DFT results

| Crystal | Symmetry | Method | Electron density of states mass [m_e] | Effective density of conduction states at 300 K [per cm³] | Distance to the next conduction band [eV] | Hole mass [m_e] | Hole density of states mass [m_e] | Effective density of valence states at 300 K [per cm³] |
|---|---|---|---|---|---|---|---|---|
| AuRbTe<sub>2</sub> | P4/mbm | r²SCAN+rVV10 | 4.4 | 2.3e+20 | 0.00 | 1.5 | 4.2 | 2.2e+20 |